Simulation summary

Q: What does PBEsol give for Fe6Al2B in P-62m, No. 189?
A: The N(E) within ~0.4 eV of E_F is 0.737 states/eV per atom, the degree of spin polarisation around E_F is -29.57 %, the maximum atom-resolved spin moment is 2.190 Bohr magnetons, the MAE per atom (> 0 for easy axis) is -0.061 meV/atom, the magneto-crystalline anisotropy energy (MAE) per volume (positive values favour an easy axis) is -0.886 MJ/m³ and the orbital moment m_orb of the most strongly magnetic element is 0.053 Bohr magnetons.

Q: What does r2SCAN+SOC give for Zn substituting for Pt (next to 4 Ag and 8 Pt) in ZrPt6Ag in P4/mmm (16.7% Zn)?
A: The N(E) within ~0.4 eV of E_F is 0.412 states/eV per atom.

Task: estimate the vdW-DF result for aluminum substituting for tungsten (Al_W) in D019 WIr3 in P63/mmc, No. 194 (sublattice concentration 1/6).
Answer: N(E) within ~0.4 eV of E_F 0.476 states/eV per atom

Q: What does HSE12s give for Li substituting for Au in Hf3Ir2Au3 in P-62m (1 in 9) (remark: doubtful)?
A: The N(E) within ~0.4 eV of E_F is 0.377 states/eV per atom.

Q: What does r²SCAN give for Sr2FeNiO6 in Fm-3m?
A: The N(E) within ~0.4 eV of E_F is 0.475 states/eV per atom and the maximum atom-resolved spin moment is 2.900 Bohr magnetons.

Task: estimate the r2SCAN+rVV10 result for Nb5Ni4P4 in P-1.
Answer: N(E) within ~0.4 eV of E_F 0.456 states/eV per atom

Task: estimate the MS-PBEl result for NbNiPt in Pmmn, No. 59.
Answer: N(E) within ~0.4 eV of E_F 0.660 states/eV per atom

Task: estimate the r2SCAN-L result for a neutral scandium antisite on the antimony site (Sc_Sb) in Sc3C2Sb in P63/mmc, No. 194 (supercell size: 36 atoms).
Answer: N(E) within ~0.4 eV of E_F 0.532 states/eV per atom